Relaxed structures from a DFT study of an α-In2Se3-type monolayer of AlInSe3 (Se-Al-Se-In-Se from the bottom)

They can include metastable forms, forms that only their symmetry keeps from distorting, and reference structures, such as a clean host or a free molecule. Many lattices were held, and may come from another functional.

A free-standing sheet (1 Al, 1 In and 3 Se atoms), relaxed in r2SCAN+rVV10:
5
Lattice="3.3885 -1.9563 0 3.3885 1.9563 0 0 0 21" pbc="T T F"
Se 5.422 0 7.547
Al 0.904 0 8.666
Se 3.163 0 10.369
In 5.422 0 12.283
Se 0.904 0 13.635

A free-standing sheet (1 Al, 1 In and 3 Se atoms), relaxed in r2SCAN+rVV10:
5
Lattice="3.3885 -1.9563 0 3.3885 1.9563 0 0 0 21" pbc="T T F"
Se 4.97 0.783 7.25
Al 3.84 -1.174 8.412
Se 2.711 0.782 9.933
In 2.711 0.783 12.452
Se 4.97 0.783 13.762

A free-standing sheet (1 Al, 1 In and 3 Se atoms), relaxed in r2SCAN+rVV10:
5
Lattice="3.3885 -1.9563 0 3.3885 1.9563 0 0 0 21" pbc="T T F"
Se 0.001 0 7.323
Al 2.26 0 8.36
Se 2.259 0 10.656
In 4.517 0 12.401
Se -0.001 0 13.76

A free-standing sheet (1 Al, 1 In and 3 Se atoms), relaxed in r2SCAN+rVV10 with the lattice free:
5
Lattice="3.2932 -1.9013 0 3.2932 1.9013 0 0 0 21" pbc="T T F"
Se 5.269 0 7.487
Al 0.878 0 8.65
Se 3.074 0 10.362
In 5.269 0 12.297
Se 0.878 0 13.703

A free-standing sheet (1 Al, 1 In and 3 Se atoms), relaxed in r2SCAN+rVV10 with the lattice free:
5
Lattice="3.3564 -2.0092 0 3.2621 1.8454 0 0 0 21" pbc="T T F"
Se 5.358 -0.234 7.458
Al 0.972 -0.223 8.601
Se 2.723 0.167 10.383
In 5.413 -0.068 12.336
Se 0.977 -0.024 13.723

A free-standing sheet (1 Al, 1 In and 3 Se atoms), relaxed in r2SCAN+rVV10 with the lattice free:
5
Lattice="3.3885 -1.9568 0 3.3885 1.9568 0 0 0 21" pbc="T T F"
Se 0.001 0 7.323
Al 2.26 0 8.361
Se 2.259 0 10.656
In 4.517 0 12.4
Se 6.776 0 13.76

A free-standing sheet (1 Al, 1 In and 3 Se atoms), relaxed in r2SCAN+rVV10 with the lattice free:
5
Lattice="3.3895 -1.9569 0 3.3895 1.9569 0 0 0 21" pbc="T T F"
Se 2.712 0 7.283
Al 4.971 0 8.317
Se 4.971 0 10.613
In 2.712 0 12.361
Se 0.452 0 13.718

A free-standing sheet (1 Al, 1 In and 3 Se atoms), relaxed in r2SCAN+rVV10 with the lattice free:
5
Lattice="3.3366 -1.9264 0 3.3366 1.9264 0 0 0 21" pbc="T T F"
Se 4.894 0.771 7.402
Al 3.781 -1.156 8.583
Se 2.669 0.771 10.115
In 2.669 0.771 12.632
Se 4.894 0.771 13.976

A free-standing sheet (1 Al, 1 In and 3 Se atoms), relaxed in r2SCAN+rVV10 while held at one point of the path of reversal:
5
Lattice="3.3885 -1.9563 0 3.3885 1.9563 0 0 0 21" pbc="T T F"
Se 5.422 0 7.548
Al 0.904 0 8.652
Se 3.163 0 10.393
In 5.422 0 12.272
Se 0.904 0 13.635

A free-standing sheet (1 Al, 1 In and 3 Se atoms), relaxed in r2SCAN+rVV10 while held at one point of the path of reversal:
5
Lattice="3.3885 -1.9563 0 3.3885 1.9563 0 0 0 21" pbc="T T F"
Se 5.562 0.101 7.385
Al 1.059 0.113 8.479
Se 2.652 0.005 10.321
In 5.554 -0.099 12.272
Se 0.986 -0.12 13.629

A free-standing sheet (1 Al, 1 In and 3 Se atoms), relaxed in r2SCAN:
5
Lattice="3.4033 -1.9649 0 3.4033 1.9649 0 0 0 21" pbc="T T F"
Se 5.445 0 7.55
Al 0.908 0 8.663
Se 3.176 0 10.368
In 5.445 0 12.288
Se 0.908 0 13.632

A free-standing sheet (1 Al, 1 In and 3 Se atoms), relaxed in r2SCAN:
5
Lattice="3.4033 -1.9649 0 3.4033 1.9649 0 0 0 21" pbc="T T F"
Se 4.991 0.786 7.255
Al 3.857 -1.179 8.411
Se 2.723 0.786 9.933
In 2.723 0.786 12.456
Se 4.991 0.786 13.758

A free-standing sheet (1 Al, 1 In and 3 Se atoms), relaxed in r2SCAN:
5
Lattice="3.4033 -1.9649 0 3.4033 1.9649 0 0 0 21" pbc="T T F"
Se 0 0 7.328
Al 2.268 0 8.359
Se 2.269 0 10.656
In 4.538 0 12.403
Se 0 0 13.755

A free-standing sheet (1 Al, 1 In and 3 Se atoms), relaxed in r2SCAN:
5
Lattice="3.4033 -1.9649 0 3.4033 1.9649 0 0 0 21" pbc="T T F"
Se 2.723 0 7.288
Al 4.991 0 8.316
Se 4.991 0 10.613
In 2.723 0 12.363
Se 0.454 0 13.714

A free-standing sheet (1 Al, 1 In and 3 Se atoms), relaxed in r2SCAN with the lattice free:
5
Lattice="3.3055 -1.9084 0 3.3055 1.9084 0 0 0 21" pbc="T T F"
Se 5.289 0 7.489
Al 0.881 0 8.647
Se 3.085 0 10.361
In 5.289 0 12.301
Se 0.881 0 13.701

A free-standing sheet (1 Al, 1 In and 3 Se atoms), relaxed in r2SCAN with the lattice free:
5
Lattice="3.3736 -2.0164 0 3.2787 1.8516 0 0 0 21" pbc="T T F"
Se 5.401 -0.237 7.456
Al 0.99 -0.225 8.593
Se 2.708 0.153 10.385
In 5.443 -0.061 12.343
Se 0.979 -0.015 13.723

A free-standing sheet (1 Al, 1 In and 3 Se atoms), relaxed in r2SCAN with the lattice free:
5
Lattice="3.4033 -1.965 0 3.4033 1.965 0 0 0 21" pbc="T T F"
Se 0 0 7.328
Al 2.268 0 8.359
Se 2.269 0 10.656
In 4.538 0 12.403
Se 0 0 13.755

A free-standing sheet (1 Al, 1 In and 3 Se atoms), relaxed in r2SCAN with the lattice free:
5
Lattice="3.4038 -1.9652 0 3.4038 1.9652 0 0 0 21" pbc="T T F"
Se 2.723 0 7.288
Al 4.992 0 8.316
Se 4.992 0 10.613
In 2.723 0 12.363
Se 0.454 0 13.714

A free-standing sheet (1 Al, 1 In and 3 Se atoms), relaxed in r2SCAN with the lattice free:
5
Lattice="3.3516 -1.935 0 3.3516 1.935 0 0 0 21" pbc="T T F"
Se 4.916 0.774 7.406
Al 3.798 -1.161 8.581
Se 2.681 0.774 10.114
In 2.681 0.774 12.635
Se 4.916 0.774 13.971

A free-standing sheet (1 Al, 1 In and 3 Se atoms), relaxed in r2SCAN while held at one point of the path of reversal:
5
Lattice="3.4033 -1.9649 0 3.4033 1.9649 0 0 0 21" pbc="T T F"
Se 5.445 0 7.551
Al 0.908 0 8.648
Se 3.176 0 10.394
In 5.445 0 12.276
Se 0.908 0 13.632

A free-standing sheet (1 Al, 1 In and 3 Se atoms), relaxed in r2SCAN while held at one point of the path of reversal:
5
Lattice="3.4033 -1.9649 0 3.4033 1.9649 0 0 0 21" pbc="T T F"
Se 5.625 0.151 7.369
Al 1.104 0.164 8.451
Se 2.619 0.02 10.33
In 5.561 -0.15 12.296
Se 0.972 -0.185 13.645

A free-standing sheet (1 Al, 1 In and 3 Se atoms), relaxed in PBEsol with the lattice free:
5
Lattice="3.3815 -1.9523 0 3.3815 1.9523 0 0 0 21" pbc="T T F"
Se 0 0 7.374
Al 2.254 0 8.435
Se 2.254 0 10.744
In 4.509 0 12.466
Se 0 0 13.831

A free-standing sheet (1 Al, 1 In and 3 Se atoms), relaxed in PBEsol:
5
Lattice="3.3815 -1.9523 0 3.3815 1.9523 0 0 0 21" pbc="T T F"
Se 5.41 0 7.555
Al 0.902 0 8.689
Se 3.156 0 10.361
In 5.41 0 12.269
Se 0.902 0 13.626

A free-standing sheet (1 Al, 1 In and 3 Se atoms), relaxed in PBEsol:
5
Lattice="3.3815 -1.9523 0 3.3815 1.9523 0 0 0 21" pbc="T T F"
Se 3.381 -1.952 7.277
Al 2.254 0.001 8.338
Se 2.255 -0.001 10.647
In 4.509 0 12.37
Se 0 0 13.735

A free-standing sheet (1 Al, 1 In and 3 Se atoms), relaxed in PBEsol:
5
Lattice="3.3815 -1.9523 0 3.3815 1.9523 0 0 0 21" pbc="T T F"
Se 4.959 0.779 7.25
Al 3.831 -1.175 8.429
Se 2.704 0.779 9.917
In 2.707 0.785 12.444
Se 4.961 0.785 13.762

A free-standing sheet (1 Al, 1 In and 3 Se atoms), relaxed in PBEsol:
5
Lattice="3.3815 -1.9523 0 3.3815 1.9523 0 0 0 21" pbc="T T F"
Se 5.559 0 7.489
Al 1.052 0 8.602
Se 2.716 0 10.404
In 5.505 0 12.322
Se 0.949 0 13.683

A free-standing sheet (1 Al, 1 In and 3 Se atoms), relaxed in PBEsol:
5
Lattice="3.3815 -1.9523 0 3.3815 1.9523 0 0 0 21" pbc="T T F"
Se 2.705 0 7.274
Al 4.96 0 8.331
Se 4.96 0 10.64
In 2.705 0 12.364
Se 0.451 0 13.728

A free-standing sheet (1 Al, 1 In and 3 Se atoms), relaxed in PBEsol with the lattice free:
5
Lattice="3.2829 -1.8954 0 3.2829 1.8954 0 0 0 21" pbc="T T F"
Se 5.253 0 7.487
Al 0.875 0 8.67
Se 3.064 0 10.357
In 5.253 0 12.285
Se 0.875 0 13.701

A free-standing sheet (1 Al, 1 In and 3 Se atoms), relaxed in PBEsol with the lattice free:
5
Lattice="3.3403 -1.9886 0 3.258 1.8454 0 0 0 21" pbc="T T F"
Se 5.306 -0.185 7.462
Al 0.926 -0.171 8.627
Se 2.751 0.158 10.37
In 5.416 -0.085 12.322
Se 0.997 -0.051 13.719

A free-standing sheet (1 Al, 1 In and 3 Se atoms), relaxed in PBEsol with the lattice free:
5
Lattice="3.2563 -1.8472 0 3.3395 1.9874 0 0 0 21" pbc="T T F"
Se 5.305 0.181 7.462
Al 0.928 0.169 8.628
Se 2.755 -0.162 10.37
In 5.41 0.085 12.322
Se 0.994 0.053 13.719

A free-standing sheet (1 Al, 1 In and 3 Se atoms), relaxed in PBEsol with the lattice free:
5
Lattice="3.3087 -1.9087 0 3.3087 1.9087 0 0 0 21" pbc="T T F"
Se 5.347 0 7.463
Al 0.936 0 8.623
Se 2.714 0 10.369
In 5.447 0 12.322
Se 0.996 0 13.724

A free-standing sheet (1 Al, 1 In and 3 Se atoms), relaxed in PBEsol with the lattice free:
5
Lattice="3.3834 -1.9534 0 3.3834 1.9534 0 0 0 21" pbc="T T F"
Se 2.707 0 7.275
Al 4.962 0 8.332
Se 4.962 0 10.64
In 2.707 0 12.363
Se 0.451 0 13.726

A free-standing sheet (1 Al, 1 In and 3 Se atoms), relaxed in PBEsol with the lattice free:
5
Lattice="3.3286 -1.9218 0 3.3286 1.9218 0 0 0 21" pbc="T T F"
Se 4.882 0.769 7.392
Al 3.772 -1.153 8.591
Se 2.663 0.769 10.094
In 2.663 0.769 12.617
Se 4.882 0.769 13.97

A free-standing sheet (1 Al, 1 In and 3 Se atoms), relaxed in PBEsol while held at one point of the path of reversal:
5
Lattice="3.3815 -1.9523 0 3.3815 1.9523 0 0 0 21" pbc="T T F"
Se 5.41 0 7.552
Al 0.902 0 8.664
Se 3.156 0 10.409
In 5.41 0 12.251
Se 0.902 0 13.624

A free-standing sheet (1 Al, 1 In and 3 Se atoms), relaxed in PBEsol while held at one point of the path of reversal:
5
Lattice="3.3815 -1.9523 0 3.3815 1.9523 0 0 0 21" pbc="T T F"
Se 5.497 0.023 7.416
Al 0.993 0.024 8.534
Se 2.724 0.004 10.301
In 5.562 -0.023 12.237
Se 1.005 -0.028 13.598

A free-standing sheet (1 Al, 1 In and 3 Se atoms), relaxed in LDA with the lattice free:
5
Lattice="3.3539 -1.9364 0 3.3539 1.9364 0 0 0 21" pbc="T T F"
Se 0 0 7.394
Al 2.236 0 8.448
Se 2.236 0 10.744
In 4.472 0 12.452
Se 0 0 13.811

A free-standing sheet (1 Al, 1 In and 3 Se atoms), relaxed in LDA:
5
Lattice="3.3539 -1.9364 0 3.3539 1.9364 0 0 0 21" pbc="T T F"
Se 5.366 0 7.574
Al 0.894 0 8.701
Se 3.13 0 10.365
In 5.366 0 12.255
Se 0.894 0 13.605

A free-standing sheet (1 Al, 1 In and 3 Se atoms), relaxed in LDA:
5
Lattice="3.3539 -1.9364 0 3.3539 1.9364 0 0 0 21" pbc="T T F"
Se 3.353 -1.935 7.298
Al 2.235 0.001 8.351
Se 2.236 -0.001 10.648
In 4.473 -0.001 12.356
Se 3.354 1.936 13.714

A free-standing sheet (1 Al, 1 In and 3 Se atoms), relaxed in LDA:
5
Lattice="3.3539 -1.9364 0 3.3539 1.9364 0 0 0 21" pbc="T T F"
Se 4.919 0.773 7.272
Al 3.8 -1.164 8.443
Se 2.682 0.773 9.924
In 2.685 0.778 12.432
Se 4.92 0.777 13.741

A free-standing sheet (1 Al, 1 In and 3 Se atoms), relaxed in LDA:
5
Lattice="3.3539 -1.9364 0 3.3539 1.9364 0 0 0 21" pbc="T T F"
Se 5.502 0 7.513
Al 1.033 0 8.62
Se 2.706 0 10.403
In 5.464 0 12.305
Se 0.947 0 13.658

A free-standing sheet (1 Al, 1 In and 3 Se atoms), relaxed in LDA:
5
Lattice="3.3539 -1.9364 0 3.3539 1.9364 0 0 0 21" pbc="T T F"
Se 2.683 0 7.295
Al 4.919 0 8.345
Se 4.919 0 10.64
In 2.683 0 12.35
Se 0.447 0 13.707

A free-standing sheet (1 Al, 1 In and 3 Se atoms), relaxed in LDA with the lattice free:
5
Lattice="3.2587 -1.8814 0 3.2587 1.8814 0 0 0 21" pbc="T T F"
Se 5.214 0 7.508
Al 0.869 0 8.683
Se 3.041 0 10.361
In 5.214 0 12.271
Se 0.869 0 13.678

A free-standing sheet (1 Al, 1 In and 3 Se atoms), relaxed in LDA with the lattice free:
5
Lattice="3.3127 -1.9741 0 3.2315 1.8327 0 0 0 21" pbc="T T F"
Se 5.267 -0.186 7.484
Al 0.924 -0.172 8.642
Se 2.739 0.157 10.375
In 5.359 -0.081 12.305
Se 0.98 -0.047 13.694

A free-standing sheet (1 Al, 1 In and 3 Se atoms), relaxed in LDA with the lattice free:
5
Lattice="3.2305 -1.8338 0 3.3134 1.9731 0 0 0 21" pbc="T T F"
Se 5.268 0.185 7.484
Al 0.926 0.172 8.642
Se 2.74 -0.158 10.375
In 5.358 0.079 12.305
Se 0.978 0.047 13.694

A free-standing sheet (1 Al, 1 In and 3 Se atoms), relaxed in LDA with the lattice free:
5
Lattice="3.2824 -1.8946 0 3.2824 1.8946 0 0 0 21" pbc="T T F"
Se 5.305 0 7.485
Al 0.93 0 8.638
Se 2.701 0 10.372
In 5.397 0 12.306
Se 0.984 0 13.699

A free-standing sheet (1 Al, 1 In and 3 Se atoms), relaxed in LDA with the lattice free:
5
Lattice="3.3557 -1.9374 0 3.3557 1.9374 0 0 0 21" pbc="T T F"
Se 2.685 0 7.296
Al 4.922 0 8.345
Se 4.922 0 10.64
In 2.685 0 12.35
Se 0.447 0 13.705

A free-standing sheet (1 Al, 1 In and 3 Se atoms), relaxed in LDA with the lattice free:
5
Lattice="3.3013 -1.906 0 3.3013 1.906 0 0 0 21" pbc="T T F"
Se 4.842 0.762 7.411
Al 3.742 -1.144 8.604
Se 2.641 0.762 10.098
In 2.641 0.762 12.603
Se 4.842 0.762 13.948

A free-standing sheet (1 Al, 1 In and 3 Se atoms), relaxed in LDA while held at one point of the path of reversal:
5
Lattice="3.3539 -1.9364 0 3.3539 1.9364 0 0 0 21" pbc="T T F"
Se 5.366 0 7.572
Al 0.894 0 8.678
Se 3.13 0 10.409
In 5.366 0 12.238
Se 0.894 0 13.603

A free-standing sheet (1 Al, 1 In and 3 Se atoms), relaxed in LDA while held at one point of the path of reversal:
5
Lattice="3.3539 -1.9364 0 3.3539 1.9364 0 0 0 21" pbc="T T F"
Se 5.449 0.02 7.44
Al 0.981 0.022 8.551
Se 2.712 0.003 10.304
In 5.514 -0.02 12.222
Se 0.996 -0.024 13.574

A free-standing sheet (1 Al, 1 In and 3 Se atoms), loosely relaxed in r2SCAN+rVV10:
5
Lattice="3.3885 -1.9563 0 3.3885 1.9563 0 0 0 21" pbc="T T F"
Se 2.662 -0.006 7.286
Al 4.921 -0.005 8.32
Se 4.924 0.001 10.615
In 2.663 0.002 12.364
Se 0.404 0.002 13.721

A free-standing sheet (4 Al, 4 In and 12 Se atoms), loosely relaxed in r2SCAN+rVV10:
20
Lattice="6.7769 -3.9127 0 6.7769 3.9127 0 0 0 21" pbc="T T F"
Se 3.533 -1.354 7.013
Se 10.293 -1.354 7.224
Se 6.742 -3.413 7.269
Se 6.742 0.706 7.272
Al 2.214 0.558 7.854
Al 8.991 0.646 7.854
Al 5.884 -1.354 7.998
Al 10.581 -1.354 9.612
Se 2.713 0.525 10.221
Se 9.491 0.679 10.221
Se 6.004 -1.354 10.559
Se 5.91 2.558 10.693
In 7.429 -3.212 12.058
In 7.428 0.503 12.058
In 4.203 -1.355 12.563
In 4.444 2.558 12.964
Se 8.543 2.558 13.371
Se 8.712 -1.354 13.504
Se 5.475 -3.159 13.986
Se 5.474 0.45 13.987
